## ThZr2N4 in Cmcm
HSE results
computed VBM–CBM gap: 0.45 eV

## AgBO₂ in Cc, No. 9
DD-RSH-CAM with spin-orbit coupling results
computed VBM–CBM gap: 4.55 eV

## AuGe₁₆F₃₁ in Pm, No. 6
r2SCAN+rVV10 results
computed VBM–CBM gap: 2.67 eV

## Al₈C₃N₄ in R3̄m, No. 166, no spin
r²SCAN results
computed VBM–CBM gap: 0.83 eV

## EuSr₈Ba₁₅As₁₆ in P1, No. 1
r2SCANh results
computed VBM–CBM gap: 0.91 eV

## Zr3Ni3InSb2 in Imm2
r²SCAN results
computed VBM–CBM gap: 0.00 eV

## BaCdTe2 in I4/mcm
HSE results
computed VBM–CBM gap: 1.83 eV

## Si15C13O4 in I-4m2
r2SCAN+rVV10 results
computed VBM–CBM gap: 1.99 eV

## VTlO₃ in Pbcm, No. 57
HSE results
computed VBM–CBM gap: 4.03 eV

## Hg₃B₂F₁₂ in C2/c, No. 15
HSE06+D3 results
computed VBM–CBM gap: 3.68 eV

## Ge₂SiN₄ in R3̄, No. 148
HSE results
computed VBM–CBM gap: 4.54 eV

## Ti₂GeO₆ in I4₁/amd, No. 141
HSE results
computed VBM–CBM gap: 3.77 eV

## SnNb6O16 in C2/c
r²SCAN results
computed VBM–CBM gap: 1.96 eV

## CdLa₂SrNa₂Te₂O₁₂ in P1, No. 1
HSE results
computed VBM–CBM gap: 4.63 eV

## BiAl₇Ga₈As₁₆ in I4̄2m, No. 121
HSE results
computed VBM–CBM gap: 0.64 eV

## In₂BiAsS₂ in P3m1, No. 156
HSE results
computed VBM–CBM gap: 0.22 eV

## Cu₃CsGe₄Si₃S₁₂ in P4̄3n, No. 218
DD-r2SCANH with spin-orbit coupling results
computed VBM–CBM gap: 3.35 eV

## orthorhombic InLaO₃
HSE results
computed VBM–CBM gap: 4.27 eV

## Bi₃Ca₂Sr₂K₃F₂₀ in Amm2, No. 38
HSE results
computed VBM–CBM gap: 5.97 eV

## Mn₁₅Ca₈SiBP₁₅ in P1, No. 1
HSE results
computed VBM–CBM gap: 0.95 eV

## AsON in I212121
G0W0 with spin-orbit coupling results
computed VBM–CBM gap: 4.56 eV

## Pd₃Ni₃Ti₂ in P3m1, No. 156
r²SCAN results
computed VBM–CBM gap: 0.00 eV

## Sc₂Ge₃O₉ in R3̄c, No. 167
HSE results
computed VBM–CBM gap: 3.57 eV

## Mo₂Li₂O₇ in Cmc2₁, No. 36
HSE results
computed VBM–CBM gap: 2.84 eV